With HSE06 ΔSCF on r²SCAN+rVV10 geometries, we obtain for a C atom (bonded to 2 C and 2 Co) of intact adsorbed dicobalt hexacarbonyl tert-butylacetylene on bare amorphous InGaZnO4 substrate (adsorbate coverage of 0.86 per nm²) (remark: its lab check passed, but had no case like this; one small patch, and a learned potential made the glass) a C 1s BE (vs. E_vac of the adsorbate-free surface, one-point calibration to experiment) of 290.27 eV.
With DD-r²SCAN, we obtain for V_Si–P_C in 4H-SiC (h site of C, k site of Si, net magnetization 1 μB in the -2 charge state and 0 μB in the -3 charge state, -3 charge state in a metastable structure) (remark: the same atoms are lower as another defect; such values missed their lab check) a vertical emission energy for radiative electron capture at charge state -2 of 0.20 eV, a vertical photoionization energy for electron emission from charge state -3 of 0.87 eV, a classical (Franck-Condon) emission energy for radiative hole capture at charge -3 of 2.63 eV and an optical ionization energy (vertical) for hole detrapping from charge -2 of 3.30 eV.
With PBEsol (partly with r²SCAN force constants) + T-matrix and Boltzmann transport, we obtain for the point defect Mn_Si in beta-Si3N4 in P63/m, no. 176 (1 × 10^20 defects per cm^3, each with charge -2 and 5 unpaired electrons, no scattering by free carriers, mean over crystal directions) (remark: the same calculation in r2SCAN missed its lab check on dopants that give free carriers; leaves out scattering by the defect's spin or reorientation; may not be converged in the phonon mesh; this method makes the pure crystal's conductivity far too high) a κL (300 K, defect mass perturbation only) of 126 W/m·K.
Calculations on GaN (wurtzite), Mg content 16.7% and Hf content 16.7% of cation sites (fully relaxed Ga32Mg8Hf8N48 supercell, one special quasi-random structure) with DFT-LDA (remark: not checked against measurements) yield an a lattice parameter of 3.252 Å and a lattice constant c of 5.170 Å.
With optB88-vdW//r²SCAN+rVV10, we obtain for the reaction Mo(CO)6 → Mo(CO)5* + CO* at a full inhibitor layer of 2,2,6,6-tetramethyl-3,5-heptanedione (enol) (bound by Hthd → C11H19O2* + ½ H2; 1.3 per nm²) on clean (110) surface of molybdenum (surface cell area 1.54 nm²) (remark: not checked against measurements) an energy of the adsorbed products relative to the separated reactants of -3.84 eV.
Calculations on an O atom (neighbours Ga at 1.89 Å (which has 4 O), Zn at 1.98 Å (4 O), In at 2.03 Å (4 O)) in a-InGaZnO (In:Ga:Zn = 1:1:2) (melt-quench model no. 4, without defects, 1 eV smearing, energy calibration from the experimental ZnO peak position) with r²SCAN with a full core hole (remark: not checked against measurements; a learned potential made the glass) yield an oxygen K-edge photoabsorption cross section at peak 1 of 2 of 1.19 Mb and a cross section at the 2nd of 2 maxima in the O K-edge NEXAFS of 0.46 Mb.
Calculations on H_i–Al_Si in alpha-quartz SiO2 in P3221, no. 154 (charge -1, spin 1/2, about C1 symmetry, nucleus: O with 1 Si at 1.57 Å and 1 Al at 1.73 Å, 2.24 Å from the atom with the most spin) with HSE06 hybrid DFT (remark: this charge is never the stable one) yield an oxygen-17 hyperfine interaction tensor eigenvalue closest to zero of -39.0 MHz, a principal component of A(¹⁷O) with the second-largest magnitude of -39.2 MHz, a largest-magnitude principal value of the ¹⁷O hyperfine tensor of -56.1 MHz and a core correction A1c to the ¹⁷O Fermi-contact hyperfine coupling of 3.69 MHz.
Calculations on the elementary step CH3CH(C)NCHCNCCH2* + * → CH3CH(C)NCHCNCCH* + H* on Ni(111) with optB88-vdW//rev-vdW-DF2 (remark: not checked against measurements) yield a reaction energy relative to isolated adsorbed species, without coadsorbate interactions of -0.12 eV.
With HSE06 hybrid DFT, we obtain for the point defect Co_i in α-GaN (charge +1, spin 1, about C3v symmetry, nucleus: Ga with 4 N at 1.94 to 1.96 Å, 3.81 Å from the atom with the most spin, mean of 3 alike) (remark: the isotropic part lacks core polarization) a gallium-69 contact hyperfine constant of -0.84 MHz and a dipolar hyperfine coupling T(⁶⁹Ga) (A∥ = A_iso + 2T) of -0.32 MHz.
Calculations on Ru in P63/mmc, no. 194 (under (0001)[1-100] shear, all other stress components relaxed) with r2SCAN meta-GGA yield a relative volume change at 17.5% shear strain of 1.5 %.
With ωB97M-V//ωB97X-D3(BJ), we obtain for the reactant complex of the gas-phase abstraction AlF3 + SiCl3 → AlF2 + SiCl3F (doublet) (remark: not checked against measurements) an enthalpy minus the summed enthalpies of the isolated reactants, all at 298 K of -53.4 kJ mol⁻¹.
Calculations on the breaking of the Si–Cl bond in SiCl3-Cl by aqueous HF2⁻ (extra explicit waters: 3, etchant: 1 M, mechanism: associative) with ωB97M-V/SMD//B3LYP-D4 (remark: this method missed its lab check) yield a gas-phase ΔEel part of the activation Gibbs energy at 25 °C of -57.8 kJ mol⁻¹, a continuum solvation term of the activation Gibbs energy ΔG‡ at 25 °C of 42.3 kJ mol⁻¹, a vibrational zero-point term in the activation Gibbs energy at T = 25 °C of 7.6 kJ mol⁻¹, a thermal enthalpy component of the free energy barrier at 25 °C of 3.4 kJ mol⁻¹ and an entropic contribution (−TΔS‡) to the Gibbs free energy of activation at 25 °C of 46.1 kJ mol⁻¹.
Calculations on the aqueous cleavage of the Ge-Ge bond of Ge(OH)2-Ge on an edge of a ten-atom cage cut from germanium and capped with H, as on a (100) face (a cluster model of germanium) by HF (extra explicit waters: 3, etchant: 1 M, mechanism: associative) with ωB97M-V/SMD//B3LYP-D4 (remark: this method missed its lab check) yield a reactant-complex free energy at 25 °C, referenced to the free reactants of 10.6 kJ mol⁻¹, a first transition-state Gibbs energy referenced to infinitely separated reactants (germanium–fluorine bond formation and 2 hydrogen transfers, 25 °C) of 68.3 kJ mol⁻¹, a free energy of intermediate 1 (adduct) at 25 °C with respect to the separated reactants of 67.6 kJ mol⁻¹, a G_rel of the second TS (Ge–Ge bond rupture, 25 °C, zero at the isolated reactants) of 117.0 kJ mol⁻¹, a Gibbs free energy change at 25 °C from the separated reactants to the second intermediate, with the bond broken and a new group bonded to the central atom of 116.0 kJ mol⁻¹ and an INT3 free energy at 25 °C referenced to infinitely separated reactants (after bond scission, with a new group on the reaction center) of 122.1 kJ mol⁻¹.
With r²SCAN+rVV10, we obtain for Mo(CO)6 adsorbed on a full inhibitor layer of hexanethiol (bound by HexSH + OH* → C6H13S* + H2O; 4.5 per nm²), less one molecule per cell, on a-Al2O3 with an OH site density of 7.2 sites/nm² (surface cell area 1.11 nm²) (remark: one patch of a glass that a learned potential made; the slab has a lower form) a closest approach of the molecule's O to any inhibitor H atom of 2.53 Å, a vertical distance of the precursor's Mo above the undisturbed layer's highest heavy atom of 0.4 Å and a Bader net charge of the adsorbate of -0.03 e.
With rev-vdW-DF2, we obtain for HBr* on Si-terminated TiSi(210) (cell axes b < c < a) a smallest bond length between Br of the adsorbate and Ti of the surface of 2.76 Å and a r(Br–H) within the adsorbate of 1.46 Å.
Calculations on the Si adatom on the mixed Hf/Si-terminated HfSi(001) surface (FeB structure) (bulk-truncated surface, most stable termination) with RPBE + transition-state theory with r²SCAN vibrations (remark: the same calculation in r2SCAN missed its lab check on pure metals' adatoms; this ideal face wouldn't be stable in equilibrium) yield a log10 D_defect (cm²/s) at 300 °C, ∥ [010] of -12.4.
Calculations on the reaction SiBrCl* → SiBr* + Cl* on Si-terminated C54-TiSi2(111) with harmonic transition-state theory on optB88-vdW//rev-vdW-DF2 (remark: the same calculation in rev-vdW-DF2 missed its lab check on barriers; the saddle has no imaginary mode on a rigid slab; the surface itself rearranges) yield a log10 kf(200 °C) in s⁻¹ of 6.6, a log10 kf(300 °C) in s⁻¹ of 7.6, a log10 kf(400 °C) in s⁻¹ of 8.3 and a log10 of the reverse rate coefficient in s⁻¹ per surface site at 300 °C, for unit coverages of the reacting species of 9.5.
With harmonic transition-state theory on r²SCAN+rVV10//rev-vdW-DF2, we obtain for bond cleavage in Mo(NH3)F5* yielding Mo(NH2)F5* and H* on the Mo/N-terminated (001) facet of β-phase Mo2N (remark: the same calculation in rev-vdW-DF2 missed its lab check on barriers; may include the slab's own magnetism) a log10 of the reverse rate coefficient in s⁻¹ per surface site at 300 °C, for unit coverages of the reacting species of -1.3.
With ωB97M-V//PBE0-D3(BJ), we obtain for the gas-phase reaction Hf(MeCp)(OiPr)3 → Hf(MeCp)(OiPr)2 + OiPr (remark: not checked against measurements) a bond-breaking enthalpy at 298 K of 476.8 kJ mol⁻¹, a Gibbs free energy of reaction at 298 K and 1 bar of 419 kJ mol⁻¹, a Gibbs free energy of reaction at 500 K and 1 bar of 378 kJ mol⁻¹ and a Gibbs free energy of reaction at 700 K and 1 bar of 336 kJ mol⁻¹.
Calculations on the gas-phase ligand-exchange reaction SnCl4 + AlH3 → SnHCl3 + AlH2Cl with ωB97X-D3(BJ) yield a newly formed Sn–H bond distance in product 1 of 1.69 Å, a BO_Mayer(Sn–H) of the new bond in product 1 of 0.91, a Hirshfeld atomic charge of tin in product 1 of 0.55 e, a d(Al–Cl) of the new bond in the second product of 2.10 Å, a Mayer bond order (MBO) of the newly formed Al–Cl bond in the second product of 1.18 and a net charge on Al in the second product from Hirshfeld population analysis of 0.52 e.
With harmonic transition-state theory on optB88-vdW//rev-vdW-DF2, we obtain for the elementary step CH3CH2CHCH2* + * → CH3CHCHCH2* + H* on Ir(211) (remark: the same calculation in rev-vdW-DF2 missed its lab check on barriers) a log10 kf(200 °C) in s⁻¹ of 10.8, a log10 kf(300 °C) in s⁻¹ of 11.1, a log10 kf(400 °C) in s⁻¹ of 11.4, a log10 of the reverse rate coefficient in s⁻¹ per surface site at 300 °C, for unit coverages of the reacting species of 3.7 and a log10 of the fraction of gas-phase collisions with the surface that lead to reaction at 300 °C of 0.0.
Calculations on the point defect Cr_i in 2H-WSe2 with HSE06 hybrid DFT (remark: a lower state may be missing; a further charge may be stable; this method missed its lab check) yield a lowest stable defect charge state of 0.00 e.
With r2SCAN meta-GGA, we obtain for an O atom (bonded to 3 In and 1 Ga; 2.71 Å from the defect) at an O vacancy holding two H (charge +2; as one H on metal and a hydroxyl; the missing O was bonded to 1 In and 2 Ga; nearest metals Ga at 1.7 Å, Ga at 2.2 Å, In at 2.4 Å, In at 3.2 Å and Ga at 3.4 Å) in a-In-Ga-O (cation ratio In:Ga = 3:1) (remark: not checked against measurements; a learned potential made the glass; includes a lasting rearrangement of the glass; without the cell's charged background, about 0.2 eV higher per unit of positive charge; with the core hole its sign may differ) an O 1s BE shift (initial state only) vs. mean O BE of the defect-free film of 0.77 eV and an initial-state O 1s core-level binding energy shift relative to the same atom in the defect-free structure of 0.04 eV.
Calculations on Al migration by the vacancy mechanism in Ti2N in P42/mnm (on Ti's site, paired with a vacancy of Ti) with optB86b-vdW on r²SCAN geometries (remark: the same calculation in r2SCAN missed its lab check) yield an activation energy of diffusion at a fixed vacancy concentration of 2.00 eV.